DFT results

Calculations on the point defect Zn_La in A-lanthanum oxide (charge -2, spin 1/2, about Cs symmetry, nucleus: O with 1 Zn at 2.14 Å and 3 La at 2.40 to 2.43 Å, 2.14 Å from the atom with the most spin, mean of 3 alike) with HSE (remark: this charge is never the stable one) yield an isotropic ¹⁷O hyperfine constant A_iso of -55.4 MHz, a ¹⁷O anisotropic hfi parameter (A∥ − a)/2 of -5.95 MHz, a ¹⁷O quadrupolar coupling constant C_Q of -2.51 MHz, a η_EFG of 0.25, an integrated spin magnetization in the atom's Voronoi volume of 0.050 electrons and an integrated s spin density inside the atomic PAW sphere of 0.006 electrons.

Calculations on the (S_O–Ti_Hf) defect complex in monoclinic hafnium oxide (charge -2, spin 1, on the O site with 3 Hf at a mean 2.08 Å, about C1 symmetry, nucleus: O with 2 Hf at 1.99 to 2.03 Å and 1 Ti at 2.19 Å, 2.19 Å from the atom with the most spin) with PBEsol on HSE06 geometries yield an isotropic ¹⁷O hyperfine constant A_iso of 2.07 MHz, a ¹⁷O anisotropic hfi parameter (A∥ − a)/2 of -0.56 MHz, a ¹⁷O quadrupolar coupling constant C_Q of 1.02 MHz and an integrated spin magnetization in the atom's Voronoi volume of 0.034 electrons.

With r2SCAN on HSE06 geometries, we obtain for the (Ge_Al–Hf_Al) defect complex in sapphire (alumina) (charge -1, spin 1/2, about C3 symmetry, nucleus: O with 2 Al at 1.78 to 1.79 Å and 1 Hf at 2.00 Å, 2.66 Å from the atom with the most spin, mean of 3 alike) (remark: in a test radical the isotropic part was over 25% off the all-electron value) an isotropic ¹⁷O hyperfine constant A_iso of -5.52 MHz and a ¹⁷O anisotropic hfi parameter (A∥ − a)/2 of -3.00 MHz.

With HSE, we obtain for the (F_O–Sc_Mg) defect complex in rock-salt magnesium oxide (charge 0, spin 1, about Cs symmetry, nucleus: O with 6 Mg at 2.06 to 2.14 Å, 3.62 Å from the atom with the most spin) (remark: the ground state is unsure) an isotropic ¹⁷O hyperfine constant A_iso of -50.3 MHz, a ¹⁷O anisotropic hfi parameter (A∥ − a)/2 of -2.98 MHz, a ¹⁷O quadrupolar coupling constant C_Q of 0.35 MHz, a η_EFG of 0.48, an integrated spin magnetization in the atom's Voronoi volume of 0.055 electrons and an integrated s spin density inside the atomic PAW sphere of 0.011 electrons.

Calculations on the (Hf_In–Zn_Ga) defect complex in monoclinic InGaZnO4 (IGZO) (P2/m) (Ga and Zn ordered in rows, charge +1, spin 1/2, on the In site with 6 O at a mean 2.19 Å, about Cs symmetry, nucleus: O with 3 Zn at 1.97 to 1.98 Å and 1 Ga at 1.99 Å, 2.65 Å from the atom with the most spin) with DD-PBE0 on HSE06 geometries yield an isotropic ¹⁷O hyperfine constant A_iso of -8.09 MHz, a ¹⁷O anisotropic hfi parameter (A∥ − a)/2 of -10.6 MHz, a ¹⁷O quadrupolar coupling constant C_Q of -1.46 MHz and an integrated spin magnetization in the atom's Voronoi volume of 0.058 electrons.

Calculations on the (C_O–Ti_Zr) defect complex in monoclinic zirconia (charge -1, spin 1/2, on the O site with 4 Zr at a mean 2.21 Å, about C1 symmetry, nucleus: O with 1 Ti at 2.02 Å and 2 Zr at 2.06 to 2.13 Å, 2.74 Å from the atom with the most spin) with r2SCAN on HSE06 geometries (remark: this charge is never the stable one; in a test radical the isotropic part was over 25% off the all-electron value) yield an isotropic ¹⁷O hyperfine constant A_iso of -7.42 MHz and a ¹⁷O anisotropic hfi parameter (A∥ − a)/2 of -2.53 MHz.

Calculations on the (P_Si–P_Si) defect complex in hafnon (hafnium silicate) (charge -1, spin 1/2, about C1 symmetry, nucleus: O with 1 P at 1.74 Å and 2 Hf at 2.15 to 2.24 Å, 1.74 Å from the atom with the most spin) with PBEsol on HSE06 geometries (remark: this charge is never the stable one) yield an isotropic ¹⁷O hyperfine constant A_iso of -71.9 MHz, a ¹⁷O anisotropic hfi parameter (A∥ − a)/2 of -9.01 MHz, a ¹⁷O quadrupolar coupling constant C_Q of -5.38 MHz and an integrated spin magnetization in the atom's Voronoi volume of 0.071 electrons.

Calculations on the (Be_Ga–S_O) defect complex in β-gallium oxide (charge 0, spin 1/2, on the Ga site with 4 O at a mean 1.84 Å and the O site with 3 Ga at a mean 1.91 Å, about Cs symmetry, nucleus: O with 1 Be at 1.61 Å and 2 Ga at 1.84 to 1.93 Å, 2.81 Å from the atom with the most spin, mean of 2 alike) with PBEsol on HSE06 geometries (remark: this charge is never the stable one) yield an isotropic ¹⁷O hyperfine constant A_iso of -7.73 MHz, a ¹⁷O anisotropic hfi parameter (A∥ − a)/2 of -11.4 MHz, a ¹⁷O quadrupolar coupling constant C_Q of 4.80 MHz and an integrated spin magnetization in the atom's Voronoi volume of 0.071 electrons.

Calculations on the (Ta_Hf–H_i) defect complex in HfZrO4 (HZO) (Pc) (polar orthorhombic phase, Hf and Zr in alternate (001) planes, charge +1, spin 1/2, about C1 symmetry, nucleus: O with 1 Ta at 2.13 Å, 2 Zr at 2.16 to 2.26 Å, 1 Hf at 2.26 Å and 1 H at 2.43 Å, 2.13 Å from the atom with the most spin) with DD-PBE0 on HSE06 geometries (remark: this charge is never the stable one) yield an isotropic ¹⁷O hyperfine constant A_iso of 1.46 MHz, a ¹⁷O anisotropic hfi parameter (A∥ − a)/2 of -4.01 MHz, a ¹⁷O quadrupolar coupling constant C_Q of 0.94 MHz and an integrated spin magnetization in the atom's Voronoi volume of 0.039 electrons.

Calculations on the point defect Tc_Ti in rutile titanium dioxide (charge 0, spin 3/2, about D2h symmetry, nucleus: O with 2 Ti at 1.95 Å and 1 Tc at 2.00 Å, 2.0 Å from the atom with the most spin, mean of 2 alike) with PBEsol on HSE06 geometries yield an isotropic ¹⁷O hyperfine constant A_iso of 2.07 MHz, a ¹⁷O anisotropic hfi parameter (A∥ − a)/2 of 1.41 MHz, a ¹⁷O quadrupolar coupling constant C_Q of -2.47 MHz and an integrated spin magnetization in the atom's Voronoi volume of 0.071 electrons.

With HSE, we obtain for the (Ga_Ge–Si_Ge) defect complex in rutile germanium dioxide (charge +1, spin 1, about Cs symmetry, nucleus: O with 3 Ge at 1.89 to 1.90 Å, 2.64 Å from the atom with the most spin, mean of 2 alike) an isotropic ¹⁷O hyperfine constant A_iso of -2.02 MHz, a ¹⁷O anisotropic hfi parameter (A∥ − a)/2 of -2.77 MHz, a ¹⁷O quadrupolar coupling constant C_Q of 7.75 MHz, a η_EFG of 0.18, an integrated spin magnetization in the atom's Voronoi volume of 0.028 electrons and an integrated s spin density inside the atomic PAW sphere of 0.001 electrons.

With r2SCAN on HSE06 geometries, we obtain for the (S_O–V_Si) defect complex in low quartz (silica) (charge +1, spin 1/2, about C1 symmetry, nucleus: O with 1 S at 1.57 Å and 1 Si at 1.66 Å, 1.57 Å from the atom with the most spin) (remark: this charge is never the stable one; in a test radical the isotropic part was over 25% off the all-electron value) an isotropic ¹⁷O hyperfine constant A_iso of -5.16 MHz and a ¹⁷O anisotropic hfi parameter (A∥ − a)/2 of -11.6 MHz.